BaSr2TiO5 in P4/mmm by r2SCAN → mean atomic volume 15.4 Å³/atom